DFT results

Within r2SCAN molecular dynamics, the recoil ejection of HfS from the surface of reconstructed clean m-HfO₂(001) surface, subsequently with S substituted for O at 11.4 nm⁻² (19.54 eV recoil along the outward surface normal applied to HfS as a unit, bridging ligands included, 2 Hf-O, 4 Hf-S and 2 S-Hf surface bonds, Hf 1.36 Å beneath the topmost atom, 1.06 nm² supercell, T = 0 K, single MD trajectory) is found to have a displacement of the most displaced slab atom as the departing HfS clears the surface of 2.03 Å.
The recoil ejection of TiO from the surface of TiN(100), N→O substituted (2.8 nm⁻²), from the bare surface (11.07 eV recoil along the outward surface normal applied to TiO as a unit, bridging ligands included, 3 Ti-N, 1 Ti-O and 4 O-Ti surface bonds, Ti 0.22 Å beneath the topmost atom, 0.71 nm² supercell, T = 0 K, single MD trajectory) was studied in r2SCAN molecular dynamics, where its displacement of the most displaced slab atom as the departing TiO clears the surface equals 0.23 Å.